Calculated properties

crystal  space group  case  method  remark  result
TaNbC2  P31m  neutral Ta vacancy (3-fold site), 36-atom cell  HSE  -  mean density of states in a window of roughly ±0.4 eV centred on EF 0.302 states/eV per atom
Ta2W3Mo2  C2/m  neutral N interstitial, 28-atom cell  r²SCAN+D3(BJ)-ATM+SOC  -  mean density of states in a window of roughly ±0.4 eV centred on EF 0.478 states/eV per atom
Al4Ta2C5  C2/m  -  HSE  -  mean density of states in a window of roughly ±0.4 eV centred on EF 0.099 states/eV per atom
La2PdZn  P21/m  neutral Zn vacancy, 32-atom cell  GGA-PBEsol  -  mean density of states in a window of roughly ±0.4 eV centred on EF 1.028 states/eV per atom
Sc3TiN4  Cmmm  -  vdW-DF3-opt2  -  mean density of states in a window of roughly ±0.4 eV centred on EF 0.196 states/eV per atom
tetragonal Pt3Al  P4/mbm  substitutional sodium on the platinum site (Na_Pt) (site 3 of 3), 1 out of 24  HSE  -  mean density of states in a window of roughly ±0.4 eV centred on EF 0.374 states/eV per atom
VSn2NbS8  P2/m  substitutional selenium on the sulfur site (Se_S) (site 2 of 4), 1 out of 16  r²SCAN  -  mean density of states in a window of roughly ±0.4 eV centred on EF 0.179 states/eV per atom; spin polarization around the Fermi energy 77.47 %; total magnetization of the cell 3.991 μ_B; maximum spin magnetic moment on a single atom 1.624 μ_B
TaMo3CN3  P3m1  substitutional chlorine on the carbon site (Cl_C), 1 out of 4  r²SCAN  doubtful: the average over energy may be far from the value at the Fermi level itself, and can even change the other way  mean density of states in a window of roughly ±0.4 eV centred on EF 0.357 states/eV per atom
Mo2Ru4CuAl  R-3m  neutral molybdenum antisite on the ruthenium site (Mo_Ru) (8-fold site), 32-atom host supercell  r²SCAN  -  mean density of states in a window of roughly ±0.4 eV centred on EF 0.405 states/eV per atom
Sr3Al2Si2  C2/m  substitutional germanium on the aluminum site (Ge_Al), 1 out of 10  r²SCAN  -  mean density of states in a window of roughly ±0.4 eV centred on EF 0.304 states/eV per atom
TiW3  Fm-3m  -  SCAN+rVV10  -  mean density of states in a window of roughly ±0.4 eV centred on EF 0.798 states/eV per atom
Ca6Zn5Ga  C2/m  substitutional aluminum on the zinc site (Al_Zn) (site 2 of 3), 1 out of 15  GGA-PBEsol  -  mean density of states in a window of roughly ±0.4 eV centred on EF 0.590 states/eV per atom